First-principles data

With SevenNet-l3i5 (machine-learned potential), we obtain for tetragonal AgIr2Mg3 (space group P4/mmm) a lowest optical phonon frequency at Γ (imaginary shown as negative) of 74.34 cm^-1.